Calculated properties

HSE06+D3 predicts that CdI2-type silicon disulfide has a net spin moment of 0.0 μB/atom.

r²SCAN predicts that PrRu2Si2 (#139) has a B0 of 136 GPa.

r2SCAN+rVV10 gives K3TaS4 (Pnma) a mass per unit volume of 3.09 g/cc, an E_hull (compound itself excluded from the hull) of -197 meV atom⁻¹ and a cohesive energy of the solid of 4.41 eV per atom.

r²SCAN gives Ag4TeO4(SO4) (#15) a mass per unit volume of 6.14 g/cc, an E_hull (compound itself excluded from the hull) of 34 meV atom⁻¹ and a cohesive energy of the solid of 3.62 eV per atom.

DD-r2SCANH with spin-orbit coupling gives LuHf2ZrN5 (#63) a calculated VBM–CBM gap of 1.2 eV.

r2SCAN+rVV10 gives ZnBe4PoTe4 (#160) a heat of formation of -0.4 eV per atom.

r²SCAN gives the (021) Y2OsPtAl2 surface (#26) a surface energy σ of 1.5 J/m2.

r²SCAN predicts that Ba2PbO3 (#198) has an atomic volume of 24 Å³ per atom.

r²SCAN gives ZnGa2P2S (Pmn21) a net spin moment of 0.0 μB/atom.

r²SCAN gives La3Th2Si3C (P63/mcm) an atomic volume of 26 Å³ per atom.

PBEsol+U+V predicts that TiV(PO4)3 (#148) (element: V) has an average U value from linear response theory of 7.97 eV, a mean extended Hubbard parameter V for metal–ligand pairs (linear response) of 1.73 eV and a d-state share of the valence band edge calculated with PBEsol+U+V of 1 %.

r²SCAN predicts that ScZrRhAg (#129) has an atomic volume of 19 Å³ per atom.

r²SCAN predicts that NaMo3N4 (#164) has a net spin moment of 0.0 μB/atom.

r²SCAN predicts that the (10-14) Zr6Pd16Si7 surface (#160) has a surface energy σ of 1.5 J/m2.

HSE06 predicts that InV3O9 (#15) has a calculated minimum vertical gap between the valence and conduction bands of 4.24 eV.

HSE06 gives CoSiN2 (#33) a calculated VBM–CBM gap of 3.6 eV.